{"compound": "Co3AuN", "space_group": "Pm-3m, cubic", "method": "LDA", "volume [Å³/atom]": 10.6}
{"compound": "SnTe2", "space_group": "P-3m1, trigonal", "method": "optPBE-vdW", "volume [Å³/atom]": 32.6}
{"compound": "RbMnP", "space_group": "P4/nmm, tetragonal", "method": "PBEsol", "volume [Å³/atom]": 26.6}
{"compound": "perovskite YScO3", "method": "HSE06", "volume [Å³/atom]": 12.2}
{"compound": "La4Cu8Ge2SbP5", "space_group": "Fmm2, orthorhombic", "method": "HSE06", "volume [Å³/atom]": 17.8}
{"compound": "Ti3Ru4Zn", "space_group": "R-3m, rhombohedral", "method": "PBEsol", "volume [Å³/atom]": 13.8}
{"compound": "Fe6In2Sn3Pb", "space_group": "Imm2", "method": "PET-OMat-S (machine-learned potential)", "remark": "not the ground state", "volume [Å³/atom]": 18.4}
{"compound": "ZrTaNb9", "space_group": "Cm", "method": "LDA", "volume [Å³/atom]": 17.5}
{"compound": "AgCuGa2Se4", "space_group": "I-4, tetragonal", "method": "r2SCAN+D3(BJ)", "volume [Å³/atom]": 22.9}
{"compound": "Y2ScWHf3N8", "space_group": "C2/m, monoclinic", "method": "MACE-MPA-0 (machine-learned potential)", "volume [Å³/atom]": 12.8}
{"compound": "Ba2UMnS5O", "space_group": "I4mm, tetragonal", "method": "SOGGA", "volume [Å³/atom]": 22.0}
{"compound": "CoPt2Al4", "space_group": "P2/m, monoclinic", "method": "PET-OMat-S (machine-learned potential)", "volume [Å³/atom]": 14.7}
{"compound": "Rh4Ni", "space_group": "C2/m", "method": "PET-OMat-S (machine-learned potential)", "volume [Å³/atom]": 13.5}
{"compound": "PdPt5Cu4", "space_group": "P2/m, monoclinic", "method": "HSE06", "volume [Å³/atom]": 14.0}
{"compound": "Ta3Pt", "space_group": "Pm-3n", "method": "r2SCAN", "volume [Å³/atom]": 17.3}
{"compound": "SrPdP", "space_group": "P63/mmc, hexagonal", "method": "PBEsol", "volume [Å³/atom]": 21.4}
{"compound": "Ba2ZnIn", "space_group": "Fm-3m, cubic", "method": "PET-MAD-S 1.6 (machine-learned potential)", "volume [Å³/atom]": 36.7}
{"compound": "CdSnP2", "space_group": "P-4m2", "method": "PBEsol", "volume [Å³/atom]": 24.9}
{"compound": "Sr3SnTe4", "space_group": "Pmm2, orthorhombic", "method": "HSE06", "volume [Å³/atom]": 36.6}
{"compound": "Pt5Zn4Ga", "space_group": "P4/mmm, tetragonal", "method": "PET-OMat-S (machine-learned potential)", "volume [Å³/atom]": 14.7}
{"compound": "CaMnNiP2", "space_group": "I-4m2", "method": "PBEsol", "volume [Å³/atom]": 14.2}
{"compound": "InAl2GaP3As", "space_group": "Pm, monoclinic", "method": "HSE06", "volume [Å³/atom]": 22.2}
{"compound": "Nb8RuIr3Co12", "space_group": "R-3m", "method": "r2SCAN", "volume [Å³/atom]": 13.3}
{"compound": "Al2S2Se", "space_group": "I41md, tetragonal", "method": "PBEsol", "volume [Å³/atom]": 24.0}